crystal  symmetry  system  experiment  functional  workfunction [eV]
Ti4N5 (0 0 1)  I4/m  -  -  r²SCAN  3.85
CuIrTe2 (2 0 1)  Pnnm  -  -  r2SCAN+rVV10  4.79
Hf2Bi  P63/mmc  (10-15) surface  -  GGA-PBEsol  3.96
Co2NbAl (10-11)  P6_3/mmc  -  -  r²SCAN  4.28
NdCo9Si4 (1 1 0)  I4/mcm  -  -  r²SCAN  3.78
WPd8 (1 1 0)  I4/mmm  -  -  r²SCAN  4.75
BeSiB2 (1 1 6)  I4_1/amd  -  -  r²SCAN  4.90
AgTi2O5 (0 1 0)  Cmcm  -  -  r²SCAN  7.28
HfSe (1 1 0)  I4_1md  -  -  r2SCAN+rVV10  3.23
hafnium metal (2 1 1)  Im-3m  -  Hf (Im-3m): work function 3.53 eV (above the allotropic transition point)  r²SCAN  3.72
Mn2Os3Si  I4/mmm  (116) surface  -  r²SCAN  4.86
CoNi2 (1 1 0)  Immm  -  -  r²SCAN  4.99
Sc2WAl3 (1 0 3)  P4/mmm  -  -  r²SCAN  4.05
CaTbGe3 (0 0 1)  P2_1/m  -  -  r²SCAN  2.41
Zr3In (0 1 0)  Cmcm  -  -  r²SCAN  4.00
Y6Hf12Ga4N9 (0 0 1)  C2/m  -  -  GGA-PBEsol  3.12